Computed values

Formula & Symmetry & Case & Theory & Remark & Result \\
\hline
Ru & P63/mmc & H migration by the interstitial mechanism, no tunneling, in the fastest direction, along [001], under 1 bar of H2, as if the solution stayed dilute and no compound formed & RPBE + harmonic transition-state theory on rescaled r²SCAN geometries and vibrations & the same calculation in r2SCAN missed its lab check on activation energies & log₁₀[Φ/(atoms m⁻¹ s⁻¹)] at 100 °C 6.3; log₁₀[Φ/(atoms m⁻¹ s⁻¹)] at 400 °C 12.1; log₁₀[Φ/(atoms m⁻¹ s⁻¹)] at 800 °C 14.7 \\
AlOs & No. 221 & diffusion of interstitial C, exposed to CH$_4$ and H$_2$ at 1 bar each, extrapolated from infinite dilution, ignoring compound formation & PBEsol + harmonic transition-state theory on rescaled r²SCAN geometries and vibrations & not checked against measurements & log₁₀[Φ/(atoms m⁻¹ s⁻¹)] at 100 °C -29.9; log₁₀[Φ/(atoms m⁻¹ s⁻¹)] at 400 °C -4.2; log₁₀[Φ/(atoms m⁻¹ s⁻¹)] at 800 °C 8.0 \\
Ir & Fm-3m & Br migration by the interstitial mechanism, under 1 bar of Br2, as if the solution stayed dilute and no compound formed & r²SCAN+rVV10 + harmonic transition-state theory on rescaled r²SCAN geometries and vibrations & not checked against measurements; the small cell strains the interstitial, raising its energy; the small cell strains the saddle, raising its energy & log₁₀[Φ/(atoms m⁻¹ s⁻¹)] at 100 °C -150.2; log₁₀[Φ/(atoms m⁻¹ s⁻¹)] at 400 °C -75.4; log₁₀[Φ/(atoms m⁻¹ s⁻¹)] at 800 °C -40.7 \\
TiSi2 & Fddd & F migration by the interstitial mechanism, with a the shortest axis and c the longest, in the fastest direction, along [100], under 1 bar each of HF and H2, as if the solution stayed dilute and no compound formed & RPBE + harmonic transition-state theory on rescaled r²SCAN geometries and vibrations & not checked against measurements & log₁₀[Φ/(atoms m⁻¹ s⁻¹)] at 100 °C -26.6; log₁₀[Φ/(atoms m⁻¹ s⁻¹)] at 400 °C -7.0; log₁₀[Φ/(atoms m⁻¹ s⁻¹)] at 800 °C 2.4 \\
AlTiN$_2$ & No. 141 & diffusion of interstitial F, F on the N site with that atom kicked out in the ground state, along the fastest diffusion direction, [001], at 1 bar F$_2$, assuming a dilute solution and no compound formation & r²SCAN + harmonic transition-state theory & not checked against measurements; reaching this path from the most stable site may cost more & log₁₀[Φ/(atoms m⁻¹ s⁻¹)] at 100 °C -20.4; log₁₀[Φ/(atoms m⁻¹ s⁻¹)] at 400 °C -3.3; log₁₀[Φ/(atoms m⁻¹ s⁻¹)] at 800 °C 4.6 \\
Ta2N & P-31m & O migration by the interstitial mechanism, in the fastest direction, within the (001) plane, under 1 bar each of H2O and H2, as if the solution stayed dilute and no compound formed & RPBE + harmonic transition-state theory on rescaled r²SCAN geometries and vibrations & not checked against measurements & log₁₀[Φ/(atoms m⁻¹ s⁻¹)] at 100 °C -10.8; log₁₀[Φ/(atoms m⁻¹ s⁻¹)] at 400 °C 2.8; log₁₀[Φ/(atoms m⁻¹ s⁻¹)] at 800 °C 9.3 \\
tungsten mononitride & No. 221 & diffusion of interstitial H, without tunneling correction, p(H$_2$) = 1 bar, dilute limit assumed, compound formation ignored & PBEsol + harmonic transition-state theory on rescaled r²SCAN geometries and vibrations & not checked against measurements & log₁₀[Φ/(atoms m⁻¹ s⁻¹)] at 400 °C 8.4; log₁₀[Φ/(atoms m⁻¹ s⁻¹)] at 800 °C 12.6 \\
Ni3Si & Pm-3m & F migration by the interstitial mechanism, under 1 bar each of HF and H2, as if the solution stayed dilute and no compound formed & RPBE + harmonic transition-state theory on rescaled r²SCAN geometries and vibrations & not checked against measurements & log₁₀[Φ/(atoms m⁻¹ s⁻¹)] at 100 °C -53.7; log₁₀[Φ/(atoms m⁻¹ s⁻¹)] at 400 °C -21.6; log₁₀[Φ/(atoms m⁻¹ s⁻¹)] at 800 °C -6.6 \\
WC & P-6m2 & H migration by the interstitial mechanism, no tunneling, in the fastest direction, along [001], under 1 bar of H2, as if the solution stayed dilute and no compound formed & RPBE + harmonic transition-state theory on rescaled r²SCAN geometries and vibrations & not checked against measurements & log₁₀[Φ/(atoms m⁻¹ s⁻¹)] at 100 °C 0.7; log₁₀[Φ/(atoms m⁻¹ s⁻¹)] at 400 °C 9.3; log₁₀[Φ/(atoms m⁻¹ s⁻¹)] at 800 °C 13.3 \\
Ti$_2$CN & No. 141 & diffusion of interstitial H, tunneling neglected, along the fastest direction [001], p(H$_2$) = 1 bar, assuming a dilute solution and no compound formation & r²SCAN+rVV10 + harmonic transition-state theory on rescaled r²SCAN geometries and vibrations & not checked against measurements & log₁₀[Φ/(atoms m⁻¹ s⁻¹)] at 100 °C -10.2; log₁₀[Φ/(atoms m⁻¹ s⁻¹)] at 400 °C 2.9; log₁₀[Φ/(atoms m⁻¹ s⁻¹)] at 800 °C 9.0 \\
titanium(III) nitride & No. 225 & diffusion of interstitial F, exposed to HF and H$_2$ at 1 bar each, extrapolated from infinite dilution, ignoring compound formation & r²SCAN+rVV10 + harmonic transition-state theory on rescaled r²SCAN geometries and vibrations & not checked against measurements & log₁₀[Φ/(atoms m⁻¹ s⁻¹)] at 100 °C -66.8; log₁₀[Φ/(atoms m⁻¹ s⁻¹)] at 400 °C -29.1; log₁₀[Φ/(atoms m⁻¹ s⁻¹)] at 800 °C -11.5 \\
nickel monoaluminide & No. 221 & diffusion of interstitial H, without tunneling correction, p(H$_2$) = 1 bar, dilute limit assumed, compound formation ignored & r²SCAN+rVV10 + harmonic transition-state theory on rescaled r²SCAN geometries and vibrations & not checked against measurements & log₁₀[Φ/(atoms m⁻¹ s⁻¹)] at 100 °C 1.9; log₁₀[Φ/(atoms m⁻¹ s⁻¹)] at 400 °C 9.8; log₁₀[Φ/(atoms m⁻¹ s⁻¹)] at 800 °C 13.4 \\